Cu_(1−x)Zr_x (x = 0.1%) with 130 nm crystallites and Σ5(310) grain boundaries; DFT-PBE; segregation energy -1.80 eV